compound & symmetry & system & method & V/N [Å³ per atom] \\
\hline
CoCu$_3$In$_4$ & P4/mmm & - & r²SCAN & 16.4 \\
Co$_3$FeSc$_2$ & R$\bar{3}$m & -1.6% equibiaxial strain in (0001) & MACE-MPA-0 (machine-learned potential) & 13.6 \\